Computed values

S on N's site next to a vacancy of N in wurtzite GaN in P63mc (net spin 0 μB at charge +2 and 1 μB at charge +1) was studied in DD-r2SCAN (remark: the pair isn't bound at some charges; such values missed their lab check), where its FWHM at 0 K of the luminescence from hole capture by a centre of charge +1 equals 0.39 eV.
Within r2SCAN ΔSCF on r2SCAN+rVV10 geometries, a surface O atom (bonded to 4 La; 1.3 Å below the adsorbate-free surface's top heavy atom; one of 2 alike) beside reacted Si2Cl6 (split into Cl4Si2 (on La and O) and 2 × Cl (on La)) on clean (0001) surface of hexagonal La₂O₃ (coverage 0.83 × 10¹⁴ cm⁻²) (remark: its lab check passed, but had no case like this; other products may be lower; a little less sure, as it converged slowly) is found to have an EB(O 1s) (adsorbate-free surface E_vac = 0, calibrated to one experimental line) of 532.91 eV.
the reaction Ir(C2H4)2(acac)(g) → Ir(s) + 2 CH2CO(g) + 2 C2H4(g) + 1/2 C2H2(g) + H2(g) (acac: acetylacetonate) was studied in CCSD(T) with measured sublimation enthalpies, where its ΔH_298K for the reaction equals 3.93 eV.
PtSSe (Se/Pt/S, bottom to top) atop monolayer PtS₂, AbC CaB stacking (site letters run upward, cations lowercase and anions uppercase, layers constrained to equal in-plane lattice constants) was studied in DFT (LDA) (remark: not checked against measurements), where its interlayer sliding energy measured from the AbC AbC registry equals 136.89 meV per unit cell, its interlayer distance between facing atomic planes equals 3.629 Å and its electrostatic potential step Δφ across the slab (vacuum above minus below) equals -590.5 mV.
Within DFT (r2SCAN), palladium on the indium site (PdIn) in bixbyite indium oxide in Ia3̄ (6-fold O-coordinated In site, mean distance 2.18 Å, total magnetic moment 0 μB for q = +1 and 1 μB for q = 0) (remark: one charge would lose its carrier to a band; the host also self-traps holes; such barriers missed their lab check, and real ones can be far lower) is found to have a ΔEb for hole capture, q = 0 (classical, from potential energy curves along the configuration coordinate) of 0.15 eV.
Within optB88-vdW on rev-vdW-DF2 geometries, an ordered monolayer of the aminosilane C10H16F9NSi (O-H* + R-SiMe2(NMe2) → O-SiMe2R* + HNMe2, R = 1H,1H,2H,2H-perfluorohexyl) on α-quartz SiO₂(0001) slab with a geminal hydroxyl coverage of 9.7 OH/nm² (2.44 molecules/nm², 2 per cell) (remark: not checked against measurements) is found to have a reaction energy per molecule relative to the uncoated surface and gas-phase molecules (negative = favorable) of -1.22 eV.
Within ωB97M-V//r2SCAN+rVV10, the reaction Zr* + 4 F* + 4 HNMe2(g) → Zr(NMe2)4(g) + 4 HF(g) at the added Zr atom (originally bonded to 6 F) on β-ZrF₄(100) with one added ZrF₄ unit (lateral cell area of 1.54 nm²) (remark: r2SCAN+rVV10 missed its lab check on which materials etch) is found to have an overall ΔE per removed atom of 6.97 eV.
Within HSE06 ΔSCF on r2SCAN geometries, Hf on Zr's site next to a vacancy of O in monoclinic ZrO2 in P21/c (charge 0, on the O site with 4 Zr at 2.15 to 2.27 Å, atom: Hf with 6 O at 2.02 to 2.24 Å, part of the defect) (remark: such values missed their lab check, which had only other elements; the frozen core may make Hf's shifts 10 to 20% too large) is found to have a Hf 4f BE shift referenced to the hafnium-on-zirconium defect with charge 0 of -0.38 eV.
monoclinic HfO₂, space group P21/c, with Sc on 3.12% and V on 3.12% of cation sites (zero external stress, random alloy modelled by one Hf₃₀ScVO₆₄ SQS) was studied in hybrid DFT (HSE06) (remark: not checked against measurements), where its computed electronic band gap (counting any defect levels) equals 3.27 eV.
Within r2SCAN+rVV10 on rev-vdW-DF2 geometries, an ordered monolayer of the alcohol C8H18O (R-OH → RO* + ½ H2, R = octyl) on Au(111) (clean surface) (remark: this kind of calculation missed its lab check; without the herringbone reconstruction) is found to have a coverage Γ of lowest E per molecule (tested at 3.92, 4.58 and 5.49) of 5.49 molecules/nm².
The lithium–nitrogen complex (Liᵢ–N_O) in monoclinic hafnium oxide in P2₁/c (charge -1, spin 1/2, on the O site with 4 Hf at a mean 2.20 Å, about C1 symmetry, nucleus: Hf with 7 O at 2.04 to 2.26 Å, 5.76 Å from the atom with the most spin) was studied in PBEsol on HSE06 geometries (remark: hardly checked against measurements for such a metal; this charge is never the stable one; the orbital term is left out, and may be large; the isotropic part lacks core polarization), where its isotropic hyperfine coupling constant of ¹⁷⁷Hf equals 15.4 MHz and its ¹⁷⁷Hf anisotropic hyperfine parameter b (A∥ = a + 2b) equals -0.69 MHz.
Within HISS, an O vacancy near the interface of amorphous Al₂O₃ on bixbyite In₂O₃(001) (4.8 Å into the bixbyite In2O3 from interface 2, at a site bonded to 4 In, Fermi level at the VBM of bixbyite In2O3, against O2 molecules) (remark: one site in one model; not converged with the cell's size; not checked against measurements) is found to have a defect formation energy in charge state +2 of -1.78 eV and a defect formation energy in charge state +1 of 1.27 eV.